Computed values

HfBa₄Ge₃O₁₂ [P4/mmm, No. 123] was studied in r2SCAN, where its Debye temperature from elastic constants equals 554.9 K.

MoSiSb [I4mm, No. 107] was studied in PBEsol, where its Debye temperature from elastic constants equals 422.2 K.

the Ta-Nb-Mo compound TaNbMo₂ [Fm-3m, No. 225] was studied in SevenNet-l3i5 (machine-learned potential), where its Debye temperature from elastic constants equals 258.4 K.

SnZnPAs [I2₁2₁2₁, No. 24] was studied in PET-MAD-S 1.6+D3(BJ) (machine-learned potential), where its Debye temperature from elastic constants equals 307.0 K.

Within PBEsol, the W-Nb compound W₅Nb₃ [Pm, No. 6] is found to have a Debye temperature from elastic constants of 297.9 K.

the W-Ir compound W₃Ir₅ [Amm2, No. 38] was studied in HSE06, where its Debye temperature from elastic constants equals 444.8 K.

Within N12, the barium tantalum oxide BaTa₂O₆ [Pbam, No. 55] is found to have a Debye temperature from elastic constants of 407.5 K.

Within PBEsol, the Pt-Rh compound PtRh [R-3m, No. 166] is found to have a Debye temperature from elastic constants of 368.1 K.

Within SevenNet-0 (machine-learned potential), Fe2NiTe3 [R-3c] is found to have a Debye temperature from elastic constants of 207.6 K.

Within HSE06, the Zr-Zn-In compound ZrZnIn₂ [P4/mmm, No. 123] is found to have a Debye temperature from elastic constants of 324.7 K.

stannite Cu2ZnSiS4 [I-42m] was studied in vdW-DF2, where its Debye temperature from elastic constants equals 359.1 K.

SrCuNiZn2 [Cmcm] was studied in PBEsol, where its Debye temperature from elastic constants equals 248.7 K.